First-principles data

According to DFT (PBE), Li2NbTaO6 [R3] has a volume of 12 Å3/atom.